DFT results

| Compound | System | Method | Remark | Segregation energy from an interstitial site in bulk NiSi2 (negative if bound) (most stable site) [eV] |
|---|---|---|---|---|
| interstitial O at the coincidence interface of Si-terminated NiSi2(111) with O-terminated α-quartz SiO2(0001) | one solute atom per 0.88 nm², matched at 7:4 surface cells, rotated by 19.1°, SiO2 strained by 2.4% and 2.4% | PBEsol | not checked against measurements; an idealized interface, with no sites tried inside the SiO2; the partner has distorted; may depend strongly on the coverage | -3.37 |